Simulation summary

clean (10-10) surface of GaN, surface Ga atom (bonded to 3 N, and to I of the adsorbate; 0.1 Å below the adsorbate-free surface's top heavy atom) beside reacted SiH2I2 (split into H2ISi (on Ga and N) and I (on Ga)), coverage 1.01 × 10¹⁴ cm⁻²; HSE06 ΔSCF on r2SCAN+rVV10 geometries (remark: its lab check passed, but had no case like this; its calibration, in a metal, may not carry over; other products may be lower); BE(Ga 2p3/2) relative to E_vac of the surface prior to adsorption (single-line experimental calibration) 1121.82 eV
beta-Ga2O3 (010) (clean surface), surface Ga atom (bonded to 3 O, and to N of the adsorbate; level with the adsorbate-free surface's top heavy atom; Ga-O 1.82 to 1.95 Å, Ga-adsorbate N 2.01 Å) beside reacted SiMe2(NMe2)2 (split into C4H12NSi (on Ga and O) and C2H6N (on Ga)), coverage 0.73 × 10¹⁴ cm⁻²; PBEsol ΔSCF on r2SCAN+rVV10 geometries (remark: its lab check passed, but had no case like this; the surface is metastable, as it has a lower form; its calibration, in a metal, may not carry over; other products may be lower); BE(Ga 2p3/2) relative to E_vac of the surface prior to adsorption (single-line experimental calibration) 1123.56 eV